First-principles data

ωB97M-V//r²SCAN+rVV10 predicts that the reaction Hf* + F* + SiBr4(g) → HfBr* + SiFBr3(g) at a top Hf atom (originally bonded to already come out onto the surface, 6.3 Å from its site, and has 6 F) on F-covered monoclinic HfO2(-111), 18.3 F atoms/nm² (on a reconstructed surface, cell area 1.31 nm²) (remark: not checked against measurements; the surface has many rebuilt forms, and lower ones may exist; the surface is metastable, as it has a lower form) has a reaction energy of ligand uptake of -0.56 eV.